According to r²SCAN+U, K2TiF6 [P-3m1] has a bulk modulus K of 34 GPa.

According to DFT (PBEsol), B1 aluminum nitride has a bulk modulus K of 263 GPa. Experimentally, it has a bulk modulus of 221 GPa (rock-salt, high-pressure phase, zero-pressure value, energy-dispersive XRD).

At the DFT (r2SCAN) level, Al₂Be₃Cu₁₆ [Fm3̄m] shows a bulk modulus K of 152 GPa.

According to r²SCAN+rVV10, SbS2 [P21] has a bulk modulus K of 20 GPa.

According to DFT (r2SCAN), Pd₆CoSr₂ [Fm3̄m] has a bulk modulus K of 96 GPa.

According to DFT (r2SCAN), Pd₃Se₄ [Fd3̄m] has a bulk modulus K of 96 GPa.

At the DFT (r2SCAN) level, Fe₄Hf₄Ge₃Si₄ [I4/mmm] shows a bulk modulus K of 151 GPa.

According to DFT (r2SCAN), Zr₅Ge₄ [P4₁2₁2] has a bulk modulus K of 132 GPa.

At the DFT (r2SCAN) level, Pd7Te [Fm-3m] shows a bulk modulus K of 168 GPa.

According to DFT (r2SCAN), In₂IrCo₃Hf₂ [Pn3̄m] has a bulk modulus K of 162 GPa.

At the DFT (r2SCAN) level, OsSb₂O₆ [P1̄] shows a bulk modulus K of 98 GPa.

At the DFT (PBEsol) level, Zn₃Fe₃C [Pbcm] shows a bulk modulus K of 170 GPa.

According to r²SCAN+U, BeCuO₂ [P4̄m2] has a bulk modulus K of 194 GPa.

According to DFT (PBEsol), V₂Ti₄MgLiN₈ [C222] has a bulk modulus K of 269 GPa.

At the DFT (r2SCAN) level, NbTc2Sb [Fm-3m] shows a bulk modulus K of 241 GPa.

At the DFT (r2SCAN) level, NbTi₃C₄ [Cmmm] shows a bulk modulus K of 276 GPa.

At the r²SCAN+rVV10 level, spinel magnesium scandium selenide shows a bulk modulus K of 65 GPa.

According to DFT (PBEsol), Y4InN5 [I4/m] has a bulk modulus K of 168 GPa.

According to DFT (PBEsol), Mn₂Ti₃H₂ [I4/mmm] has a bulk modulus K of 171 GPa.

According to r²SCAN+rVV10, CsRbKAuPb3Sn [Pc] has a bulk modulus K of 17 GPa.

According to r²SCAN+U, vanadyl molybdate [P4/n] has a bulk modulus K of 27 GPa.

At the DFT (r2SCAN) level, Li2AgAsS4 [I-4] shows a bulk modulus K of 38 GPa.

At the DFT (r2SCAN) level, FeMnCeB₆ [Imm2] (spin-unpolarized) shows a bulk modulus K of 254 GPa.

At the DFT (r2SCAN) level, RhMnO₄ [I4₁md] shows a bulk modulus K of 261 GPa.

According to DFT (r2SCAN), Fe₃MnTiZr [R3m] has a bulk modulus K of 136 GPa.

According to DFT (r2SCAN), Be₆SiC₄ [P4̄m2] has a bulk modulus K of 211 GPa.

At the DFT (r2SCAN) level, BiPb₃Ni₃FeTi₄ [R3m] shows a bulk modulus K of 116 GPa.

According to DFT (r2SCAN), Ta₂HfSi₂N₆ [R3̄m] has a bulk modulus K of 124 GPa.

According to DFT (r2SCAN), Ir₃Fe [Pm3̄m] has a bulk modulus K of 307 GPa.

At the DFT (r2SCAN) level, RbSrLuTeO6 [F-43m] shows a bulk modulus K of 145 GPa.

According to DFT (r2SCAN), Cr4CoAl2B4 [Immm] has a bulk modulus K of 241 GPa.

According to r²SCAN+rVV10, BaAuP [P63/mmc] has a bulk modulus K of 67 GPa.